trigonal Ir3 Ru7 (#156) was studied in r2SCAN, where its D(E) averaged from about 0.4 eV below to about 0.4 eV above EF equals 0.798 states/eV per atom.